Calculated properties

r²SCAN gives monoclinic Se3SnTeZn3 (space group Pm) a wavenumber of the lowest-lying optical phonon at the Brillouin zone centre (negative if imaginary) of 45.07 cm⁻¹. HSE06 gives hexagonal Ag3LaPt2 (space group P6/mmm) a wavenumber of the lowest-lying optical phonon at the Brillouin zone centre (negative if imaginary) of 39.95 cm⁻¹. r2SCAN+D4 predicts that orthorhombic Al3AsInP3 (space group Pmm2) has a wavenumber of the lowest-lying optical phonon at the Brillouin zone centre (negative if imaginary) of 75.14 cm⁻¹, an average high-frequency dielectric constant of 8.016 and a n∞ (orientational average) of 2.831. HSE06 gives CuAu-type copper gallium diselenide a wavenumber of the lowest-lying optical phonon at the Brillouin zone centre (negative if imaginary) of 67.80 cm⁻¹. HSE06 gives tetragonal AuMoZr2 (space group P4/mmm) a wavenumber of the lowest-lying optical phonon at the Brillouin zone centre (negative if imaginary) of 93.15 cm⁻¹. PBEsol gives rhombohedral CaLaS2 (space group R-3m) a wavenumber of the lowest-lying optical phonon at the Brillouin zone centre (negative if imaginary) of 144.7 cm⁻¹, a basal-plane resistivity due to electron-phonon scattering at 300 K of 26.11 μΩ·cm, a c-axis electron-phonon resistivity at 300 K of 31.04 μΩ·cm, an electron-phonon interaction constant lambda of 0.343 and an electron mean free path at 300 K of 6.936 nm. HSE06 gives tetragonal AgEuGe2Pt (space group I-4m2) (remark: not the ground state) a wavenumber of the lowest-lying optical phonon at the Brillouin zone centre (negative if imaginary) of 41.08 cm⁻¹. MACE-MPA-0 (machine-learned potential) predicts that tetragonal CuNb7 (space group P4/mmm) (at the lattice parameters of Nb7Au) has a wavenumber of the lowest-lying optical phonon at the Brillouin zone centre (negative if imaginary) of 106.2 cm⁻¹.